DFT results

At the LDA on r²SCAN+rVV10 geometries level, an unsupported 5-cation-layer ZrO2 (111) slab cleaved from the cubic Fm-3m phase (in-plane lattice relaxed, with areas as cut, bare, held to its symmetry) (remark: not checked against measurements; keeps its phase only while its symmetry is held) shows a surface energy per unit area (mean of both faces) of 1.04 J/m2, a ΔE vs. bulk monoclinic (P21/c) of 386.3 meV per cation and a size of the vacuum-level shift from one face to the other of 0.00 eV. At the r²SCAN on r²SCAN+rVV10 geometries level, a substrate-free Hf0.5Zr0.5O2 film 4 cation layers thick, cut parallel to the (110) plane of the tetragonal P42/nmc crystal (orientation given in the axes of a 3.6 × 3.6 × 5.2 Å cell, Hf planes alternating with Zr planes, 2 H2O per surface, in-plane cell area 26 Å²) (remark: the same calculation in r2SCAN+rVV10 missed its lab check) shows a surface energy per unit area (mean of both faces, relative to the crystal and free H2O at 0 K) of -0.27 J/m2.